lithium iron palladium nitride (LiFe6PdN2) (P4/mmm) by r2SCAN => volume 11.1 Å³/atom
YUAs2 (R-3m) by r2SCAN => formation energy -1.52 eV/atom
(AsBr3)2(As4O4S2) (C2) by r2SCAN+D4 => volume 29.2 Å³/atom
ordered K0.5Na0.5MnO2 (C2/m) by r2SCAN+rVV10 => density 3.96 g/cm³, energy above competing phases 23 meV/atom, cohesive energy 4.60 eV/atom
potassium auride (Pm-3m) by r2SCAN => net magnetic moment 0.00 μB/atom
lithium protactinium oxide (LiPaO3) (R-3) by r2SCAN => formation energy -3.21 eV/atom
lithium tungsten oxide (Fd-3m) by G₀W₀@r2SCAN, before the exciton => calculated band gap by G0W0, before the exciton 7.59 eV
Ni3GeAs5 (Pmn21) by r2SCAN => volume 16.1 Å³/atom
rock-salt scandium mononitride (Fm-3m) by r2SCAN => density 4.30 g/cm³, energy above competing phases -280 meV/atom, cohesive energy 6.59 eV/atom; vs experimental value: density = 4.21 g/cm³ (cubic, theoretical (fully dense) density), cohesive energy = 6.7 eV per atom (rock-salt)
yttrium copper germanide (YCuGe) (P63/mmc) by r2SCAN => shear modulus 60.1 GPa, Young's modulus 149 GPa
lutetium copper chloride (LuCuCl4) (I41/a) by HSE06 => calculated least direct gap 4.31 eV
SnClF (Pnma) by r2SCAN => density 4.10 g/cm³, energy above competing phases -9 meV/atom, cohesive energy 3.61 eV/atom
yttrium cobalt phosphide (YCo2P2) (I4/mmm) by r2SCAN => formation energy -1.03 eV/atom
potassium chromite (I-42d) by r2SCAN => density 3.40 g/cm³, energy above competing phases 220 meV/atom, cohesive energy 4.43 eV/atom
rubidium lithium molybdate (Cm) by r2SCAN => formation energy -2.31 eV/atom
scandium iridium carbide (Sc3IrC4) (Immm) by r2SCAN => density 6.69 g/cm³, energy above competing phases -19 meV/atom, cohesive energy 6.83 eV/atom, states at Fermi level 0.28 per eV per atom